Within PET-MAD-S 1.6+D3(BJ) (machine-learned potential), ZrPtSi [F-43m, #216] ((001) in-plane biaxial strain of -1%) is found to have a strain-induced change in total energy of 2.680 meV/atom and an avg. in-plane stress (+ = tension) of -2.368 GPa.
Hf3ZrO8 [I-42m, #121] (uniaxial strain ε = -2% along [001]) was studied in MACE-MPA-0 (machine-learned potential), where its strain-induced change in total energy equals 3.958 meV/atom and its uniaxial tensile stress (negative in compression) equals -5.761 GPa.
Hf2Zr3O10 [I4/mmm, #139] ((001) in-plane biaxial strain of +0.75%) was studied in SevenNet-l3i5 (machine-learned potential), where its strain-induced change in total energy equals 2.201 meV/atom and its avg. in-plane stress (+ = tension) equals 4.222 GPa.
HfSSe [P3m1, #156] (uniaxial strain ε = +4.5% along [0001]) was studied in PBE+D3(BJ), where its strain-induced change in total energy equals 4.695 meV/atom and its uniaxial tensile stress (negative in compression) equals 1.376 GPa.
orthorhombic tridymite (SiO2) [C222_1, #20] (uniaxial strain ε = -0.8% along [100]) was studied in SevenNet-l3i5+D3(BJ) (machine-learned potential), where its strain-induced change in total energy equals 0.169 meV/atom and its uniaxial tensile stress (negative in compression) equals -0.473 GPa.
Within PBE, a sheet of Bi2Te3 (+2% biaxial strain in its plane) is found to have a strain-induced change in total energy of 5.314 meV/atom and an avg. in-plane σ2D (tension > 0) of 1.251 N/m.
Within rigid-ion Morse (force field), Al2TiO5 [Cmc2_1, #36] (uniaxial strain ε = +1% along [010]) is found to have a strain-induced change in total energy of 0.838 meV/atom and a uniaxial tensile stress (negative in compression) of 2.631 GPa.
2H-AlP (uniaxial strain ε = -1% along [1-100]) was studied in GFN1-xTB (tight binding), where its strain-induced change in total energy equals 0.678 meV/atom and its uniaxial tensile stress (negative in compression) equals -1.011 GPa.